[HSEsol] Pb4Se2SnTe3(010) surface [No. 8], 4.4 Å film: calculated band gap = 1.76 eV